Calculated properties

## 4H-SiC (space group P63mc), Fe on C's site, 4H polytype, quasi-cubic (k) C site, charge +1, 1 unpaired electron, Fe relaxed off the site, like an interstitial beside a vacancy, no free-carrier scattering, 1e20 defects/cm³
PBEsol (partly with r²SCAN force constants) + T-matrix and Boltzmann transport results
remark: the same calculation in r2SCAN missed its lab check on dopants that give free carriers; the defect's scattering is probably a little low; leaves out scattering by the defect's spin or reorientation; from a small supercell, whose images affect the defect strongly
average defect scattering rate of 2 THz phonons from the force-constant difference alone: 1.2 ns⁻¹
average defect scattering rate of 3 THz phonons from the force-constant difference alone: 11 ns⁻¹
average defect scattering rate of 4 THz phonons from the force-constant difference alone: 160 ns⁻¹
average defect scattering rate of 6 THz phonons from the force-constant difference alone: 150 ns⁻¹
average defect scattering rate of 8 THz phonons from the force-constant difference alone: 140 ns⁻¹
average defect scattering rate of 12 THz phonons from the force-constant difference alone: 150 ns⁻¹

## diamond cubic Si (space group Fd-3m), Se on Si's site, neutral, 1e20 defects/cm³
r²SCAN + T-matrix and Boltzmann transport results
remark: this method missed its lab check; rough, as its electronic state depends on the k-points; sensitive to a small gap between the defect's levels
average defect scattering rate of 1 THz phonons from the force-constant difference alone: 0.35 ns⁻¹
average defect scattering rate of 1.5 THz phonons from the force-constant difference alone: 2.1 ns⁻¹
average defect scattering rate of 2 THz phonons from the force-constant difference alone: 8.3 ns⁻¹
average defect scattering rate of 3 THz phonons from the force-constant difference alone: 120 ns⁻¹
average defect scattering rate of 4 THz phonons from the force-constant difference alone: 130 ns⁻¹
average defect scattering rate of 6 THz phonons from the force-constant difference alone: 84 ns⁻¹